DFT results

Si–N bond cleavage in Si(CH₃)₃-NHSiH₃ (a cluster model of SiCN) by H₃PO₄ together with H₃O⁺ in aqueous solution, 3 further explicit waters, etchant at 1 mol/L, its parts already together, direct path with no adduct; B3LYP-D4/C-PCM (remark: this method missed its lab check; ωB97M-V's Si-N barriers are far below those from measured etch rates); Gibbs free energy increase at 25 °C between the two points that define the ωB97M-V barrier: 49.1 kJ/mol
water attack on the B-N bond of the boron nitride model cluster B(NH₂)(OH)-NHB(NH₂)₂, facilitated by H₃PO₄, in aqueous solution, 3 further explicit waters, etchant at 1 mol/L, associative path; B3LYP-D4/C-PCM (remark: this method missed its lab check; probably overstates the barrier, as another protonated group would leave first); Gibbs free energy increase at 25 °C between the two points that define the ωB97M-V barrier: 28.8 kJ/mol